{"compound": "orthorhombic Cl5LiMnTl2", "space_group": "Cmc2_1, no. 36", "method": "r2SCAN+U+rVV10 shifted to the HSE06 gap", "refractive index along the a axis at 589 nm": 2.03, "index of refraction for b-polarized light (589 nm)": 2.01, "refractive index for 589 nm light polarised parallel to the c-axis": 1.99}